With GGA-PBEsol, we obtain for orthorhombic tantalum tungsten molybdenum phosphide (TaWMo2P4) [Pmm2] a near-Fermi-level density of states (DOS, window half-width ≈ 0.2 eV) of 0.440 states/eV per atom.
With RPBE, we obtain for AgCo$_{4}$Rh [P-6] a near-Fermi-level density of states (DOS, window half-width ≈ 0.2 eV) of 0.866 states/eV per atom, a spin polarization near the Fermi level of -68.33 % and a largest atomic spin magnetic moment of 1.819 Bohr magnetons.
Calculations on MnCoNi6 [P4/mmm] with DFT-LDA yield a near-Fermi-level density of states (DOS, window half-width ≈ 0.2 eV) of 1.496 states/eV per atom, a spin polarization near the Fermi level of -45.78 % and a largest atomic spin magnetic moment of 2.927 Bohr magnetons.
With DFT-LDA, we obtain for Bi$_{2}$Cu$_{2}$PNCl$_{2}$ [R3m] (1.5 GPa) a near-Fermi-level density of states (DOS, window half-width ≈ 0.2 eV) of 0.537 states/eV per atom.
Calculations on ordered In$_{0.75}$Ga$_{0.25}$P [I-42m] with r²SCAN yield a near-Fermi-level density of states (DOS, window half-width ≈ 0.2 eV) of 0.276 states/eV per atom.
Calculations on KLi2CuS2 [P-6m2] with GGA-PBEsol (remark: doubtful) yield a near-Fermi-level density of states (DOS, window half-width ≈ 0.2 eV) of 0.025 states/eV per atom.
Calculations on SmOCl [P4/nmm] (-0.8% biaxial strain in the (110) plane) with GGA-PBEsol yield a near-Fermi-level density of states (DOS, window half-width ≈ 0.2 eV) of 2.377 states/eV per atom, a spin polarization near the Fermi level of 100 %, a largest atomic spin magnetic moment of 4.967 Bohr magnetons, a ΔE vs. the undeformed cell of 1.012 meV atom⁻¹ and an avg. in-plane stress (+ = tension) of -1.256 GPa.
With vdW-DF-cx, we obtain for PbYPS [P4/mmm] a near-Fermi-level density of states (DOS, window half-width ≈ 0.2 eV) of 0.064 states/eV per atom, a Hill-averaged shear modulus G$_{H}$ of 43.49 GPa, a polycrystalline Young's modulus (Hill) of 109.6 GPa, an elastic stiffness coefficient c$_{11}$ of 141.7 GPa, an elastic stiffness coefficient c$_{12}$ of 76.62 GPa and an elastic stiffness coefficient c$_{13}$ of 19.27 GPa.
Calculations on WTaC [C2/m] ((001) in-plane biaxial strain of -2.4%) with GGA-PBE yield a near-Fermi-level density of states (DOS, window half-width ≈ 0.2 eV) of 0.347 states/eV per atom, a ΔE vs. the undeformed cell of 32.20 meV atom⁻¹ and an avg. in-plane stress (+ = tension) of -16.35 GPa.
With r²SCAN, we obtain for Cu$_{5}$Nb$_{2}$Ti$_{3}$ [P3m1] (10 GPa) (remark: doubtful: the average over energy may be far from the value at the Fermi level itself, and can even change the other way) a near-Fermi-level density of states (DOS, window half-width ≈ 0.2 eV) of 0.858 states/eV per atom.
Calculations on Ni$_{3}$PdGe$_{4}$ [Pm] ([100] axis strained uniaxially by -1.6%) with revPBE yield a near-Fermi-level density of states (DOS, window half-width ≈ 0.2 eV) of 0.338 states/eV per atom, a ΔE vs. the undeformed cell of 1.586 meV atom⁻¹ and a uniaxial stress (tension positive) of -1.888 GPa.
Calculations on HfTi3Si4 [Pmmm] (+4.5% biaxial strain in the (010) plane) with LAK (remark: doubtful: the k-mesh, or the interpolation on it, may be too coarse) yield a near-Fermi-level density of states (DOS, window half-width ≈ 0.2 eV) of 0.455 states/eV per atom.
Calculations on IrPdNi2Si2Ge2 [Pm] with GGA-PBEsol yield a near-Fermi-level density of states (DOS, window half-width ≈ 0.2 eV) of 0.301 states/eV per atom.
Calculations on AuCu3-type Sn$_{3}$Y [Pm-3m] (keeping the YPb$_{3}$ lattice) with GGA-PBEsol (remark: doubtful) yield a near-Fermi-level density of states (DOS, window half-width ≈ 0.2 eV) of 0.533 states/eV per atom and a mean magnitude of the group velocity on the Fermi surface of 6.591 10⁵ m/s.
Calculations on AuPd [R-3m] ((10-10) in-plane biaxial strain of -0.5%) with GGA-PBE yield a near-Fermi-level density of states (DOS, window half-width ≈ 0.2 eV) of 0.638 states/eV per atom, a mean magnitude of the group velocity on the Fermi surface of 5.187 10⁵ m/s, a ΔE vs. the undeformed cell of 0.556 meV atom⁻¹ and an avg. in-plane stress (+ = tension) of -1.040 GPa.
With GGA-PBE, we obtain for MoTiN$_{2}$ [P-6m2] a near-Fermi-level density of states (DOS, window half-width ≈ 0.2 eV) of 0.337 states/eV per atom and a mean magnitude of the group velocity on the Fermi surface of 2.094 10⁵ m/s.
With revPBE, we obtain for ZnEr [Pm-3m] (keeping the LaZn lattice) a near-Fermi-level density of states (DOS, window half-width ≈ 0.2 eV) of 8.388 states/eV per atom, a mean magnitude of the group velocity on the Fermi surface of 0.487 10⁵ m/s, a spin polarization near the Fermi level of -91.87 % and a largest atomic spin magnetic moment of 2.363 Bohr magnetons.
With GGA-PBE, we obtain for an ultrathin sheet of PbZrPBr a near-Fermi-level density of states (DOS, window half-width ≈ 0.2 eV) of 0.389 states/eV per atom.
With DFT-LDA, we obtain for TlAsGe$_{2}$N$_{4}$ [I-4] (2 GPa) (remark: doubtful: the average over energy may be far from the value at the Fermi level itself, and can even change the other way) a near-Fermi-level density of states (DOS, window half-width ≈ 0.2 eV) of 0.687 states/eV per atom.
Calculations on TaWSe4 [P-6m2] with rev-vdW-DF2 yield a near-Fermi-level density of states (DOS, window half-width ≈ 0.2 eV) of 0.438 states/eV per atom.
Calculations on Ag [Fm-3m] with SCAN (remark: doubtful) yield a near-Fermi-level density of states (DOS, window half-width ≈ 0.2 eV) of 0.256 states/eV per atom, a mean magnitude of the group velocity on the Fermi surface of 14.71 10⁵ m/s and an energy relative to the P63/mmc phase of 2.84 meV atom⁻¹.
With GGA-PBEsol, we obtain for ordered WTiSi$_{1.5}$Ge$_{0.5}$ [Pmm2] ((010) in-plane biaxial strain of +1%) a near-Fermi-level density of states (DOS, window half-width ≈ 0.2 eV) of 0.431 states/eV per atom, a ΔE vs. the undeformed cell of 2.236 meV atom⁻¹ and an avg. in-plane stress (+ = tension) of 2.449 GPa.
With GGA-PBE, we obtain for NiAsSe [Immm] (keeping the NiAsTe lattice) a near-Fermi-level density of states (DOS, window half-width ≈ 0.2 eV) of 0.660 states/eV per atom.
Calculations on Au2AgSb [P-6m2] with r²SCAN yield a near-Fermi-level density of states (DOS, window half-width ≈ 0.2 eV) of 0.427 states/eV per atom and a mean magnitude of the group velocity on the Fermi surface of 8.666 10⁵ m/s.